formula	system	functional	remark	result
a-TiSi2O6	one He atom, at one cell's bottleneck, in a ring of 2 Ti, 4 Si and 6 O atoms, centred 2 Å from the nearest atom of the undisturbed glass, closest contact He to O 2.32 Å	rev-vdW-DF2 on r2SCAN+rVV10 geometries	not checked against measurements; a learned potential made the glass	barrier to permeation (highest point of the easiest path through the glass, relative to the free gas) 0.32 eV
a-Y2Si2O7	one H2O molecule, at one cell's bottleneck, in a ring of 4 Y, 3 Si and 7 O atoms, centred 1.3 Å from the nearest atom of the undisturbed glass, closest contact H to O 1.39 Å	r2SCAN on r2SCAN+rVV10 geometries	not checked against measurements; a learned potential made the glass; bonds of the glass change; for the intact gas, which may also react with the glass; one of the path's saddles is unconfirmed, so the barrier may be too low; a lower path may be missing; the top is approximate, as no saddle converged	barrier to permeation (highest point of the easiest path through the glass, relative to the free gas) 1.18 eV; barrier to diffusion (highest point of the easiest path through the glass, relative to the lowest site) 2.16 eV
a-ZrO2	one triplet O2 molecule	PBE0-D3(BJ) on r2SCAN+rVV10 geometries	not checked against measurements; a learned potential made the glass; the search can miss sites where the gas takes an electron or reacts; for the intact gas, which may also react with the glass; in some cells the gas reacts beyond the saddle, or a lower path may be missing, or the gas is partly an ion, which semilocal DFT favours, or some of the gas's spin passes to the glass, or a structure isn't fully relaxed, or the top is approximate, as no saddle converged, or one of the path's saddles is unconfirmed, so the barrier may be too low	barrier to permeation (highest point of the easiest path through the glass, relative to the free gas, median over 5 cells) 4.43 eV; barrier to diffusion (highest point of the easiest path through the glass, relative to the lowest site, median over 5 cells) 3.32 eV
a-MgSiO3	one Ar atom, at one cell's bottleneck, in a ring of 3 Mg, 3 Si and 6 O atoms, centred 1.05 Å from the nearest atom of the undisturbed glass, closest contact Ar to Mg 2.29 Å	r2SCAN+rVV10	not checked against measurements; a learned potential made the glass; bonds of the glass change; a lower path may be missing	barrier to permeation (highest point of the easiest path through the glass, relative to the free gas) 3.82 eV; barrier to diffusion (highest point of the easiest path through the glass, relative to the lowest site) 3.64 eV; zero-point correction to the barrier to permeation 0.04 eV
a-HfO2	one triplet O2 molecule, at one cell's bottleneck, in a ring of 4 Hf and 4 O atoms, centred 1.64 Å from the nearest atom of the undisturbed glass, closest contact O to O 2.11 Å	rev-vdW-DF2 on r2SCAN+rVV10 geometries	not checked against measurements; a learned potential made the glass; bonds of the glass change; the search can miss sites where the gas takes an electron or reacts; for the intact gas, which may also react with the glass; the gas is partly an ion, which semilocal DFT favours; some of the gas's spin passes to the glass; a lower path may be missing	barrier to permeation (highest point of the easiest path through the glass, relative to the free gas) 2.95 eV; barrier to diffusion (highest point of the easiest path through the glass, relative to the lowest site) 1.94 eV
a-La2Si2O7	one H2O molecule, at one cell's bottleneck, in a ring of 2 La, 4 Si and 6 O atoms, centred 1.7 Å from the nearest atom of the undisturbed glass, closest contact H to O 1.52 Å	r2SCAN+rVV10	not checked against measurements; a learned potential made the glass; for the intact gas, which may also react with the glass; a lower path may be missing	barrier to permeation (highest point of the easiest path through the glass, relative to the free gas) 0.92 eV; zero-point correction to the barrier to permeation 0.13 eV
a-GeS2	one H2O molecule, at the bottleneck of one simulation cell, centered 2.45 Å from the nearest atom of the unperturbed glass, shortest guest–host contact H···S 2.22 Å	r2SCAN on r2SCAN+rVV10 geometries	not checked against measurements; a learned potential made the glass	barrier to permeation (highest point of the easiest path through the glass, relative to the free gas) 0.09 eV; barrier to diffusion (highest point of the easiest path through the glass, relative to the lowest site) 0.52 eV